DFT results

compound & symmetry & case & theory & remark & ⁹¹Zr anisotropic hyperfine coupling constant b (A∥ = a + 2b) [MHz] \\
\hline
monoclinic ZrO2 & P21/c & C on O's site, charge +3, spin 1/2, on the O site with 3 Zr at a mean 2.09 Å, about C1 symmetry, nucleus: Zr with 6 O at 2.03 to 2.32 Å and 1 C at 2.48 Å, 2.48 Å from the atom with the most spin & HSE & the isotropic part lacks core polarization & -7.65 \\